DFT results

Calculations on a sheet of WTeSe with DFT (PBE) yield a computed minimum vertical band gap of 1.305 eV.

With DFT (PBE), we obtain for 2H-SiC (under biaxial strain of +3% in the (0001) plane, other dimensions fixed) a computed minimum vertical band gap of 3.593 eV. Experimentally, unstrained SiC (cubic, F-43m) has a smallest direct gap of 6.0 eV (300 K).

With HSEsol, we obtain for a sheet of copper tungsten sulfide (Cu₂WS₄) a computed minimum vertical band gap of 2.982 eV.

With DFT-LDA, we obtain for WMoS₃Se (P3m1) a computed minimum vertical band gap of 1.027 eV.

With HSE06@PBE, we obtain for a sheet of CdSeMoO₆ (isotropic in-plane strain of +0.5%) a computed minimum vertical band gap of 5.079 eV.

With PBEsol0, we obtain for Pb3S2Se (P-3m1) (+1.5% uniaxial strain along [0001], other dimensions held) a computed minimum vertical band gap of 1.331 eV.

With hybrid DFT (HSE06), we obtain for scandium indium nitride (Sc₃InN₄) (C2/m) ((001) in-plane biaxial strain of -1.5%) a computed minimum vertical band gap of 2.530 eV.

Calculations on W₃MoS₇Se (P3m1) (-1.5% strain along the [11̄00] axis, no transverse cell relaxation) with GFN1-xTB (tight binding) yield a computed minimum vertical band gap of 1.420 eV.

Calculations on Mg₂SSe (P3m1) (+2% strain along the [0001] axis, no transverse cell relaxation) with PBE0@PBE yield a computed minimum vertical band gap of 4.362 eV.

Calculations on indium gallium aluminum antimonide (InGa₃Al₂Sb₆) (Cm) (uniaxial strain ε = -1.6% along [010]) with DFT (PBEsol) (remark: doubtful: the gap is so narrow that the bands may be crossed or inverted) yield a computed minimum vertical band gap of 0.123 eV.

Calculations on Ge₃Si₃N₈ (P6̄) ((0001) in-plane biaxial strain of +1.5%) with HSE06@PBE yield a computed minimum vertical band gap of 4.126 eV.

Calculations on ZrSi₂N₄ (Pm) with GFN1-xTB (tight binding) yield a computed minimum vertical band gap of 1.371 eV.